[SevenNet-l3i5 (machine-learned potential)] (001) Co₆FeNi₂ surface in Immm, 10.5-Å-thick slab: surface energy = 2.1 J/m²
[PET-OMAD-S (machine-learned potential)] (110) AuPt₅V₄ surface in P4/mmm, 3.8-Å-thick slab: surface energy = 2.5 J/m²
[mBEEF] (100) HfNNb₂ surface in P4/nmm, 9.7-Å-thick slab (remark: doubtful: it includes the strain energy of another functional's geometry): surface energy = 2.3 J/m²
[hybrid DFT (HSE06)] (100) Fe₄NiPt₄ surface in I4/mmm, 4.0-Å-thick slab (remark: doubtful: it includes the strain energy of another functional's geometry): surface energy = 2.1 J/m²
[MS0] MgZnSe2 in Pmc21, (010) surface, 21.3 Å film (remark: doubtful: it includes the strain energy of another functional's geometry): surface energy = 0.5 J/m²
[MACE-MPA-0 (machine-learned potential)] La9Ga4 in I4/m, (101) surface, 14.0 Å film: surface energy = 0.7 J/m²
[r2SCAN+rVV10] (001) Ge₂IrMo₂Ni surface in P4̄m2, 6.3-Å-thick slab: surface energy = 1.7 J/m²
[hybrid DFT (HSE06)] (100) NbPd₇ surface in I4/mmm, 7.8-Å-thick slab (remark: doubtful: it includes the strain energy of another functional's geometry): surface energy = 1.7 J/m²